(001) B20 OsSi surface, 4.7 Å thick film by r2SCAN (remark: doubtful: it includes the strain energy of another functional's geometry) => surface energy 2.7 J/m2
(11-20) Ni$_2$H surface (space group R-3m), 6.4 Å thick film by PBE => surface energy 1.9 J/m2
(10-10) Hf$_2$CN surface (space group P-3m1), 5.5 Å thick film by r2SCAN (remark: doubtful: it includes the strain energy of another functional's geometry) => surface energy 2.6 J/m2
zinc-blende GaBi (space group F-43m), (110) surface, 11.2 Å film by PET-OMAD-S (machine-learned potential) => surface energy 0.4 J/m2
(010) M'-LuTaO$_4$ surface (space group P2/c), 10.8 Å thick film by PBE (remark: doubtful: it includes the strain energy of another functional's geometry) => surface energy 0.6 J/m2
(110) GeAlAsSe surface (space group P4/mmm), 13.7 Å thick film by PBE (remark: doubtful) => surface energy 0.2 J/m2
(001) rock-salt MgS surface (space group Fm-3m), 12.9 Å thick film by PET-OMat-S (machine-learned potential) => surface energy 0.4 J/m2
(110) face-centered cubic Ag surface, 5.7 Å thick film by LDA (remark: doubtful: it includes the strain energy of another functional's geometry) => surface energy 1.4 J/m2; vs lab value: Ag (Fm-3m): mean surface energy = 1.14 J/m² (crystal-vapor)
(010) CdIn surface (space group Cmmm), 4.7 Å thick film by revPBE (remark: doubtful: it includes the strain energy of another functional's geometry) => surface energy 0.3 J/m2
(110) fcc Ca surface, 5.8 Å thick film by PBEsol => surface energy 0.6 J/m2
(001) ordered CoGe$_{0.5}$Si$_{0.5}$ surface (space group P2$_1$), 13.5 Å thick film by PBEsol => surface energy 2.2 J/m2
(11-20) GeSi$_4$C surface (space group P3m1), 3.6 Å thick film by PET-MAD-S 1.6 (machine-learned potential) => surface energy 0.9 J/m2
(10-10) CrPtTe$_4$ surface (space group P-3m1), 3.4 Å thick film by PET-OMat-S (machine-learned potential) => surface energy 0.3 J/m2
(100) β-tin-type InSb surface (space group I-4m2), 8.7 Å thick film by SevenNet-0 (machine-learned potential) => surface energy 0.2 J/m2
(10-10) GaSe surface (space group P6$_3$/mmc), 9.9 Å thick film by PBE => surface energy 0.3 J/m2
(110) NiSi$_2$ surface (space group Fm-3m), 7.7 Å thick film by revPBE (remark: doubtful: it includes the strain energy of another functional's geometry) => surface energy 1.0 J/m2
CdZnSSe (space group P3m1), (11-20) surface, 8.2 Å film by Stillinger-Weber (force field) => surface energy 0.9 J/m2
InN (space group F-43m), (110) surface, 5.3 Å film by PBE+D4 (remark: doubtful: it includes the strain energy of another functional's geometry) => surface energy 1.6 J/m2
(110) ordered PbS$_{0.5}$Se$_{0.5}$ surface (space group P4/mmm), 9.0 Å thick film by MS2 (remark: doubtful: it includes the strain energy of another functional's geometry) => surface energy 0.3 J/m2
TiSiGe (space group P2/c), (001) surface, 4.2 Å film by PBEsol => surface energy 1.9 J/m2
(100) HfO$_2$ surface (space group P4$_2$/nmc), 8.9 Å thick film by r2SCAN => surface energy 1.7 J/m2
(100) orthorhombic Ag$_3$Sn surface, 7.2 Å thick film by WC (remark: doubtful: it includes the strain energy of another functional's geometry) => surface energy 0.8 J/m2
(001) BaPtGe surface (space group P2$_1$3), 10.3 Å thick film by PET-OMAD-S (machine-learned potential) => surface energy 0.9 J/m2
AgCuS (space group Cmcm), (010) surface, 3.4 Å film by PBE+D3(BJ) (remark: doubtful: it includes the strain energy of another functional's geometry) => surface energy 0.6 J/m2
(010) CoNiB surface (space group Ima2), 7.4 Å thick film by SevenNet-l3i5 (machine-learned potential) => surface energy 3.1 J/m2
(100) ordered W$_{0.5}$Mo$_{0.5}$Si$_2$ surface (space group C2/m), 12.2 Å thick film by r2SCAN (remark: doubtful: it includes the strain energy of another functional's geometry) => surface energy 2.5 J/m2
(11-20) CoCu surface (space group P-6m2), 6.1 Å thick film by PBEsol => surface energy 2.3 J/m2
(001) rock-salt ScP surface (space group Fm-3m), 15.8 Å thick film by PBEsol => surface energy 0.9 J/m2
(11-20) ordered GaP$_{0.5}$Sb$_{0.5}$ surface (space group R3m), 6.1 Å thick film by PBE (remark: doubtful: it includes the strain energy of another functional's geometry) => surface energy 0.5 J/m2
(110) NbW$_6$ surface (space group C2/m), 8.8 Å thick film by PET-OMat-S (machine-learned potential) => surface energy 3.4 J/m2
(010) ordered Ta$_{0.5}$Nb$_{0.5}$Sb surface (space group Imm2), 3.7 Å thick film by PBE => surface energy 1.2 J/m2
(010) Ga$_2$AlP$_2$As surface (space group Imm2), 5.9 Å thick film by PET-OMat-S (machine-learned potential) => surface energy 0.8 J/m2